α-cristobalite SiO₂(101) surface with a single-silanol density of 4.9 nm⁻², reaction O-H* + Sn(NMe2)4 → O-Sn(NMe2)3* + HNMe2 (first ligand exchange), surface cell area 1.63 nm²; r2SCAN+rVV10; length of the new Sn-O bond in the product: 1.95 Å